First-principles data

Li2Ti3O7 (space group P21/m) by r2SCAN => BTE-calculated LTC along the a axis at room temperature using r2SCAN 2.55 W m-1 K-1, component of the lattice thermal conductivity tensor along b at room temperature (DFT-r2SCAN, BTE) 6.85 W m-1 K-1, lattice thermal conductivity along the c axis at room temperature (BTE, r2SCAN) 4.97 W m-1 K-1, phonon mean free path at which the normalized cumulative κ_L reaches 0.5 (BTE with r2SCAN, T = 300 K) 23.6 nm, direction-averaged phonon thermal conductivity of the isotopically pure crystal at room temperature from the Boltzmann transport equation with r2SCAN 4.73 W m-1 K-1, four-phonon (4ph) share of scattering among the phonons responsible for heat transport at room temperature from the Peierls–Boltzmann equation in r2SCAN 6.5 %